| compound | theory | remark | through-plane migration barrier across the sheet from the landing site [eV] |
|---|---|---|---|
| single Y atom on freestanding pristine monolayer InSe | rev-vdW-DF2 on r²SCAN+rVV10 geometries | not checked against measurements; a trap on the path costs more to leave | 1.17 |
| Rh single atom on defective free-standing 1H-WS2 monolayer with one missing W atom | rev-vdW-DF2 on r²SCAN+rVV10 geometries | not checked against measurements; a trap on the path costs more to leave; leaving the opening costs more | 0.03 |
| single Mn atom on unsupported monolayer hexagonal BN with one B vacancy at 2% equibiaxial tensile strain | RPBE on r²SCAN+rVV10 geometries | not checked against measurements | 0.56 |
| Sb (single atom) / free-standing 1L h-BN with tetravacancy (1 B + 3 adjacent atoms missing) | rev-vdW-DF2 on r²SCAN+rVV10 geometries | not checked against measurements | 2.57 |